First-principles data

| crystal | case | theory | remark | normal stress (at 12% strain) [GPa] | normal stress (at 15% strain) [GPa] | normal stress (at 18% strain) [GPa] |
|---|---|---|---|---|---|---|
| fcc Cu bicrystal with substitutional Cl at its Σ5 (310)[001] symmetric tilt boundary | 1 Cl/(0.20 nm² GB), tension ⊥ GB, T = 0 K, fixed lateral cell, 40-site bicrystal, min. width 3.6 Å, GB–GB distance 12 Å, ε vs. clean bicrystal length, tension > 0 | RPBE | not fully relaxed | 3.2 | 3.7 | 3.6 |